We ran PBE+D3(BJ) on Ga₅N₄As [Cm] (remark: doubtful: it includes the strain energy of another functional's geometry) and found that its ΔH_f is -0.33 eV per atom.